According to r2SCAN, Li3UNp2S6 in C2/m, monoclinic has a formation energy of -1.84 eV/atom. At the r2SCAN+rVV10 level, C30H24CuN6O10S2 in P-1, triclinic shows a formation energy of -0.19 eV/atom. According to r2SCAN, Pt8AuB5 in C2/m, monoclinic has a formation energy of -0.16 eV/atom. According to r2SCAN, NaAuGa3 in I4mm, tetragonal has a formation energy of -0.25 eV/atom.